Calculated properties

At the HISS level, one C atom replacing Si in the vicinity of the SiO2/4H-SiC(11-20) interface (depth 0.9 Å on the 4H-SiC side of interface 1, 3C+1O coordination) (remark: one site in one model; one charge is only metastable; the same calculation in HSE06 missed its lab check) shows a (+2/+1) charge transition level above the VBM of 4H-SiC of -0.29 eV and a (-1/-2) charge transition level above the VBM of 4H-SiC of 3.92 eV.
According to HISS, a Si dangling bond with three C back-bonds where N replaces the Si, near an Al2O3/4H-SiC(0001) interface (4H-SiC(0001) Si-face/Al2O3, interface no. 1, 0.9 Å on the semiconductor side) (remark: one site in one model; one charge is only metastable; the same calculation in HSE06 missed its lab check) has a (+2/+1) charge transition level above the VBM of 4H-SiC of -0.20 eV and a (-1/-2) charge transition level above the VBM of 4H-SiC of 3.78 eV.